Simulation summary

bare W(110) surface, reaction CH3S* + H2O → MeSH + OH* at a full inhibitor layer of methanethiol (bound by MeSH → CH3S* + ½ H2; 8.1 per nm²), 1.48 nm² cell; optB88-vdW//r2SCAN+rVV10 (remark: r2SCAN+rVV10 missed its lab check on layers' densities and losses); reaction energy (from the separated reactants to the separated products, with the surface annealed) 0.50 eV
clean TiN(100), reaction ZrCp(NMe2)3 → Zr(C5H5)(NMe2)2* + NMe2* (ZrCp(NMe2)3 = (cyclopentadienyl)tris(dimethylamido)zirconium), 1.16 nm² cell; RPBE//r2SCAN+rVV10 (remark: not checked against measurements); reaction energy (from the separated reactants to the adsorbed products) 0.84 eV
amorphous HfO2 surface bearing 6.7 OH groups per nm², reaction O-H* + HfCp(OMe)3 → O-Hf(OMe)3* + CpH (HfCp(OMe)3 = (cyclopentadienyl)trimethoxohafnium) at a full inhibitor layer of aniline (bound by aniline + OH* → C6H6N* + H2O; 4.2 per nm²), less one molecule per cell,, 1.19 nm² cell; rev-vdW-DF2//r2SCAN+rVV10 (remark: not checked against measurements; one patch of a glass that a learned potential made); reaction energy (from the separated reactants to the adsorbed products) -0.28 eV; reaction energy (from the separated reactants to the separated products) -0.31 eV
bare Ru(0001), reaction [C7H5O2]* + Ru(tmm)(CO)3 → [C7H5O2]Ru(tmm)(CO)2* + CO (Ru(tmm)(CO)3 = tricarbonyl(trimethylenemethane)ruthenium) at a full inhibitor layer of benzoic acid (bound by PhCOOH → C7H5O2* + ½ H2; 1.9 per nm²), 1.57 nm² cell; optB88-vdW//r2SCAN+rVV10 (remark: not checked against measurements); reaction energy (from the separated reactants to the adsorbed products) 0.52 eV; reaction energy (from the separated reactants to the separated products) 0.74 eV